Simulation summary

monoclinic hafnium dioxide, Sc-Ti pair (Sc(Hf)–Ti(Hf)), charge 0, spin 1/2, about C1 symmetry, nucleus: Sc with 7 O at 2.12 to 2.32 Å, part of the defect, 2.19 Å from the atom with the most spin
functional: DD-PBE0 on HSE06 geometries
remark: transition-metal guests' couplings missed their lab check; a lower, rearranged state exists
⁴⁵Sc isotropic hfc constant: -11.9 MHz
axial anisotropic part b of the scandium-45 hyperfine tensor (A∥ = a + 2b): 0.45 MHz